Computed values

| Formula | Method | Minimum distance across the interface d_min [Å] | Interfacial dipole [eV] |
|---|---|---|---|
| Cs2ZrCl6 (100) with a TaN (10-11) [P-62m] overlayer | r2SCAN+rVV10 | 2.64 | 1.68 |